Simulation summary

Q: What does PBEsol with a finer k-mesh on r²SCAN+rVV10 geometries give for a tetragonal PbZr0.5Ti0.5O3(001) thin film (space group P4mm) with palladium (001) top and bottom electrodes shorted together (17 cation planes thick, ending in (Zr,Ti)O2, ordered alloy, fcc Pd strained to fit the film, abrupt single-domain model) (remark: the same calculation in r2SCAN+rVV10 missed its lab check; sensitive to spin; includes any change in the interface's bonding)?
A: The n-type SBH difference between polarization states (away from minus toward the electrode) is 1.12 eV.

Q: What does RPBE on rescaled r²SCAN geometries give for C diffusing interstitially in ZrSi2 (No. 63) (remark: not checked against measurements; the barrier within one plane is at rougher settings; one hop wasn't confirmed by a DFT saddle, so a barrier may be higher)?
A: The energy barrier to diffusion parallel to the (010) plane uncorrected for zero-point vibrations is 1.14 eV and the Em in the (010) plane (incl. r2SCAN ZPE) is 1.10 eV.